Calculated properties

Compound; Space group; Case; Functional; Result
Nb6OsAl (211) surface; Pm-3; -; DFT (r2SCAN); γ_surf 2.64 J m-2
LiCu5B12O24; I-4; neutral O vacancy, O-rich; DFT (r2SCAN); E_f 0.88 eV
SmZnGa; P63/mmc; -; DFT (r2SCAN); V/N 21.1 A^3/atom
In2Se5; C2/m; -; r²SCAN+rVV10; V/N 27.2 A^3/atom
BaGa3Sn; I4mm; -; r²SCAN+rVV10; "calculated density 6.30 g/cc; decomposition energy (negative if stable) 13 meV per atom; cohesive energy 3.45 eV/atom; density of states at the Fermi level 0.23 per eV per atom"
Zr3Ru4Ga; P4/mmm; dilute Ca solute; DFT (r2SCAN); "solution energy of Ca relative to its pure element 0.63 eV; solution energy of Ca at the solubility limit 0.90 eV; lattice volume change per dissolved calcium atom 9.2 Å^3"
HfCoAl2; Cmcm; -; DFT (r2SCAN); "r2SCAN electron-phonon resistivity at 300 K in the lowest-resistivity direction 16.76 μΩ cm; ρ_max/ρ_min over crystal directions in r2SCAN 2.84; phonon contribution to the resistivity at 77 K (Ziman formula, r2SCAN meta-GGA) 4.00 μΩ cm; temperature coefficient of resistivity (TCR) due to electron-phonon scattering at 300 K, calculated with r2SCAN 0.371 % per K; electron transport lifetime τ_tr at 300 K (Drude model, r2SCAN) 11.8 fs; plasma energy ħω_p (r2SCAN) 3.93 eV"
NaAg16Cu7P8S32; I-4; -; r²SCANh; "calculated electronic band gap E_g with SOC included 2.21 eV; calculated density 4.44 g/cc; decomposition energy (negative if stable) 17 meV per atom"